First-principles data

Au2AgNb (P4/mmm) by DFT (r2SCAN) => calculated band gap 0.00 eV